Calculated properties

formula, space group, case, theory, electron affinity (EA) [eV]
Ca2AsH, P4/nmm, "(100) surface, 8.7 Å film", HSE03, 1.40
monoclinic TlHfS₂F, "P2₁/m, #11", "(0 1 0) facet, 7.3 Å thick film", r2SCAN, 3.44
monoclinic germanium(IV) oxide, -, "(0 0 1) facet, 7.0 Å thick film", PBEsol, 5.56
monoclinic ScSeS, "C2/m, #12", "(0 0 1) facet, 20.2 Å thick film", WC, 4.58
orthorhombic CdZn₄SeTe₄, "Imm2, #44", "(1 0 0) facet, 4.3 Å thick film", HSE06, 2.89
K2MnH6, Fm-3m, "(110) surface, 5.7 Å film", MS0, 2.29
AgCuGeSe3, Cc, "(010) surface, 6.0 Å film", HSE06, 5.43
cubic Cs₂TlMnCl₆ (cesium thallium manganese chloride), "Fm3̄m, #225", "(1 1 0) facet, 7.5 Å thick film", HSE06, 5.25